Simulation summary

* NiIr2Ge4 (space group C2/m, no. 12): PBEsol+DMFT calculated bandgap 0.00 eV
* UB12 (uranium dodecaboride) (space group Fm-3m, no. 225): HISS calculated bandgap 0.00 eV [experiment: band gap = 0 eV (cubic UB12 type, a metal, no gap)]
* ZrTi2In5 (space group I4/mmm), (100) surface, 6.4 Å film: HSEsol calculated bandgap 0.00 eV
* BiIn2Te(001) surface (space group Cmcm, no. 63), 9.2 Å film: DFT (PBEsol) calculated bandgap 0.00 eV
* BaTiH4 (space group R-3m), (11-20) surface, 8.6 Å film: DFT-LDA calculated bandgap 0.00 eV
* CaZnGe (space group P63/mmc), (11-20) surface, 8.5 Å film: r2SCAN+SOC calculated bandgap 0.36 eV
* SnTiS2Se2 (space group Imm2, no. 44): DFT (PBEsol) calculated bandgap 0.00 eV
* Ni4MnGe, film, in (100) orientation,, about 11 Å thick (on the ordered crystal's own axes), with Fe for the outermost Ni: r2SCAN meta-GGA calculated bandgap 0.00 eV
* Al4Ni3Ru2Ti, film, in (110) orientation,, about 8 Å thick, with Ag for the outermost Al: HSE12s calculated bandgap 0.00 eV
* WMoY5S12 (space group C2, no. 5): PBEsol+DMFT calculated bandgap 0.00 eV
* NaSrAs (space group F-43m), (110) surface, 10.1 Å film: HISS+SOC calculated bandgap 1.56 eV
* ordered Hf0.5Zr1.5CN (space group C2/m, no. 12): HSE06 hybrid DFT calculated bandgap 0.00 eV